{"formula": "clean MgO(100)", "case": "ligand transfer O* + SiF4 → O-SiF3* + F*, which hands F to a top Mg atom (originally bonded to 5 O), 1.41 nm² cell", "xc": "r2SCAN+rVV10", "remark": "not checked against measurements", "adsorption energy before reaction (negative if bound) [eV]": -1.94}